bare (100)-oriented germanium surface with asymmetric dimers in a primitive (2×2) pattern, surface Ge atom (bonded to H and 3 Ge; 0.5 Å below the adsorbate-free surface's top heavy atom) beside reacted AsH3 (split into AsH2 (on Ge) and H (on Ge)), coverage = 0.78/nm2 | PBEsol ΔSCF on r²SCAN+rVV10 geometries (remark: its lab check passed, but had no case like this; a 3p hole stands in for the 3d one; other products may be lower) | Ge 3d5/2 BE (vs. E_vac of the adsorbate-free surface, one-point calibration to experiment): 33.98 eV | germanium 3d5/2 core-electron binding energy shift (ΔCEBE) from the same level in the substrate: 0.15 eV
4-atom gold nucleus on the clean TaC(100) surface, most stable three-dimensional or standing geometry | r²SCAN+rVV10 | shortest Au-Au internuclear distance in the cluster: 2.63 Å | distance to the nearest surface C atom: 2.17 Å | overall charge state of the cluster from Bader charge analysis: -0.98 e | m_s of the cluster (Hirshfeld, net): 0.0 μ_B | cluster–support adhesion energy, E_adh (gas-phase cluster fixed in the adsorbed geometry as reference, positive for binding): 6.71 eV
the gas-phase dissociation MoMe → Mo + CH3 | PBE0-D3(BJ)//ωB97X-D3(BJ) (remark: not checked against measurements) | D_0: 2.04 eV
pristine TiN(100), reaction [C2H6N]* + Ru(C6H6)(chd) → [C2H6N]Ru(C6H6)* + chd (Ru(C6H6)(chd) = (benzene)(1,3-cyclohexadiene)ruthenium) at a full inhibitor layer of bis(dimethylamino)dimethylsilane (bound by SiMe2(NMe2)2 → SiC4H12N* + C2H6N*; 1.1 per nm²), lateral cell area: 1.78 nm² | r²SCAN+rVV10 (remark: not checked against measurements; from a constrained structure, not a true saddle; its electronic state is in doubt; the true top may be higher) | transition-state energy relative to the adsorbed state: 2.70 eV
β-gallium sesquioxide, magnesium on the gallium site, q = -1, 6-fold coordinated Ga site, host Ga–O bond lengths 1.94–2.07 Å | r²SCAN | mean Bader charge on 3 O atoms at 2.0 Å from the defect centre: -1.35 e | mean Bader charge on 3 O atoms at 2.1 Å from the defect centre: -1.34 e | mean Bader charge on 2 Ga atoms at 3.0 Å from the defect centre: 1.99 e | mean Bader charge on 2 Ga atoms at 3.1 Å from the defect centre: 2.00 e | mean Bader charge on 5 Ga atoms at 3.3 Å from the defect centre: 1.90 e
hydroxylated α-Al2O3(0001) termination with 15.3 μ-OH/nm², O atom (in C6H17HfN2O; bonded to H and Hf; accepting an H bond from O) of the adsorbed product of the step O-Hf(NEtMe)3* + H2O → O-Hf(NEtMe)2(OH)* + HNEtMe (earlier: Hf(NEtMe)4 binds at O-H and loses NEtMe as HNEtMe), coverage = 0.73/nm2 | r²SCAN ΔSCF on r²SCAN+rVV10 geometries (remark: not checked against measurements; the product may have lower forms) | O 1s chemical shift referenced to the oxygen atom bonded to 2 H in the free H2O molecule: -4.76 eV | ΔBE_initial(O 1s) vs. O bonded to 2 H in H2O(g): -1.89 eV | final-state component ΔE_final of the O 1s shift from O bonded to 2 H in H2O gas: -2.87 eV
clean W(110), ordered monolayer of the thiol C12H23F3S (R-SH → RS* + ½ H2, R = 12,12,12-trifluorododecyl), molecules packed at 4.72 per nm², 1 to a cell | rev-vdW-DF2 (remark: not checked against measurements) | average reaction energy per adsorbate (uncoated surface and gas as reference, negative = favourable): -3.36 eV | grafting energy per unit area from the vapour onto the ungrafted surface (negative = favourable): -15.9 eV/nm² | work function Φ of the uncoated substrate: 5.07 eV
monoclinic hafnium(IV) oxide [P21/c, monoclinic], osmium on the hafnium site, spin magnetic moments of 2 and 1 μB in charge states 0 and -1, respectively | HSE (remark: such values missed their lab check) | PL band width W(0 K) for electron capture by the 0 state: 0.52 eV
CHNH* on Ru(0001) | RPBE//rev-vdW-DF2 (remark: the same calculation in rev-vdW-DF2 missed its lab check) | formation energy (gas-phase references: CH4, NH3, H2): 1.48 eV
cyclo[CH(SiI3)CHCHCHCH](ad) → Cp(ad) + SiI3(ad) on Ni2Si(100) (δ phase, Ni-terminated, b < a < c) | harmonic transition-state theory on optB88-vdW//rev-vdW-DF2 (remark: the same calculation in rev-vdW-DF2 missed its lab check on barriers) | log10(k_f/s⁻¹) at 200 °C: 7.7 | log10(k_f/s⁻¹) at 300 °C: 8.7 | log10(k_f/s⁻¹) at 400 °C: 9.5 | log10 of the reverse rate coefficient in s⁻¹ per surface site at 300 °C, for unit coverages of the reacting species: -4.3 | common logarithm of the reaction probability per molecule striking the surface from the gas at 300 °C: 0.0
aqueous conversion of [Cu(C5HF6O2)(H2O)2] (distorted tetrahedral, singlet, ligand bound by 2 carbonyl O) to [Cu(C5HF6O2)(H2O)3] (seesaw, singlet, ligand bound by 1 carbonyl O), balanced by liquid water; ligand, in any protonation state: hexafluoroacetylacetonate | LC-ωPBE-D3(BJ)/SMD//B3LYP-D4 with no outer waters (remark: not checked against measurements) | standard Gibbs free energy change at 25 °C: 26.2 kJ/mol
gas-phase dissociation SnCl2(OtBu)⁺ → SnCl2⁺ + OtBu | ωB97M-V//ωB97X-D3(BJ) (remark: not checked against measurements; the ion is at best metastable) | fragmentation energy at 0 K: 3.35 eV
LaAlO3 with the perovskite structure, epitaxial (001) film at +1% misfit strain, orthorhombic Imma | r²SCAN+rVV10 (remark: not checked against measurements) | energy of the strained cell relative to the stress-free cell: 11.0 meV per formula unit | average in-plane stress (tensile positive): 3.4 GPa
amorphous Si3N4 surface with 4.3 NH2 nm⁻² and 4.3 NH nm⁻², reaction [C4H11O3Si]* + Ru(tmm)(CO)3 → [C4H11O3Si]Ru(tmm)(CO)2* + CO (Ru(tmm)(CO)3 = tricarbonyl(trimethylenemethane)ruthenium) at a full inhibitor layer of butyltrihydroxysilane (bound by Si(nBu)(OH)3 + NH2* → SiC4H11O3* + NH3; 3.4 per nm²), surface cell area 1.16 nm², p = 10 Pa | transition-state theory on HSE06-D3(BJ)//r²SCAN+rVV10 (remark: not checked against measurements; its edge-sharing tetrahedra may be unusually reactive; one patch of a glass that a learned potential made; the slab has a lower form; with estimated vibrations) | log10(r_net / s⁻¹) per site at 150 °C, competing reactions neglected: -21.5 | log10(r_net / s⁻¹) per site at 250 °C, competing reactions neglected: -17.5 | log10(r_net / s⁻¹) per site at 350 °C, competing reactions neglected: -14.7
N on O's site in amorphous InGaZnO4 of low density (5.24 g/cm³), at an O site originally bonded to Zn at 1.99 Å, Zn at 2.00 Å, In at 2.05 Å, In at 2.16 Å | HISS (remark: a learned potential made the glass; not checked against measurements, and a related check on crystals missed; one site in one model) | transition level (-1/+1) below E_c: 1.32 eV | transition level (-1/+1) above E_v: 1.96 eV
gaseous [BH2(vinyl)]2 | PBE0-D3(BJ) | shortest B-H distance, centre to ligand: 1.195 Å | largest B-H separation between central B and a ligand H: 1.321 Å | coordination bond length B-C, central atom to ligand: 1.554 Å | intrinsic atomic orbital partial charge on the central boron: -0.12 e | net Bader charge on the B center: 1.87 e | central atom–central atom distance: 1.773 Å